DFT results

| crystal | space group | method | theoretical bandgap energy [eV] |
|---|---|---|---|
| K2LiNbO4 | C2/m | r²SCAN | 4.8 |
| BiMnTe2I | R3m | r²SCAN+rVV10 | 1.4 |
| BaAuTl3 | I4mm | GGA-PBEsol | 0.0 |
| CaOs3B2 | P6/mmm | r²SCAN | 0.0 |
| CaLuNi | Pmmn | r²SCAN | 0.0 |
| LaB2O4Cl | P-1 | r²SCAN | 5.0 |
| Li4TiO4 | Cmcm | r²SCAN+rVV10 | 5.2 |
| Ge3Ir2Te3 | R-3 | HSE | 0.9 |
| MgAl2SiAs4 | I-4 | GW (G0W0 from r²SCAN) | 2.2 |
| Tl2AgScCl6 | C2/m | r²SCAN+rVV10 | 3.3 |
| YAs2O4Cl | P2/c | HSE | 4.3 |
| BeGa2O4 | P-3m1 | HSE | 5.0 |